Computed values

Crystal; Space group; Theory; Result
NbMnCoPt; Pmmm; r2SCAN meta-GGA; "mean Bader atomic volume of niobium 13.0 Å3; mean Bader atomic volume of manganese 11.0 Å3; mean Bader atomic volume of cobalt 12.5 Å3; mean Bader atomic volume of platinum 19.6 Å3"
CaY2Mg5; I4/mmm; r2SCAN meta-GGA; "mean Bader atomic volume of calcium 17.0 Å3; mean Bader atomic volume of yttrium 24.6 Å3; mean Bader atomic volume of magnesium 30.0 Å3"